Calculated properties

monoclinic ordered Sc0.6In0.2Al0.2N (Cm) ((100) in-plane biaxial strain of +1.2%) was studied in r²SCAN, where its longest N–neighbour distance in the first coordination sphere equals 2.399 Å and its lattice strain perpendicular to the (100) planes equals -0.612 %.
Within PBEsol, In4GaAlN6 (Cm) (-2% uniaxial strain along [001]) is found to have a longest N–neighbour distance in the first coordination sphere of 2.166 Å and a ⟨ε_⊥⟩ of 0.676 %.
Within r²SCAN, orthorhombic ZrTi2N3 (Immm) is found to have a longest N–neighbour distance in the first coordination sphere of 2.237 Å.
Sc6GaN7 (Immm) (+0.5% biaxial strain in the (100) plane) was studied in PBEsol, where its longest N–neighbour distance in the first coordination sphere equals 2.245 Å and its lattice strain perpendicular to the (100) planes equals -0.229 %.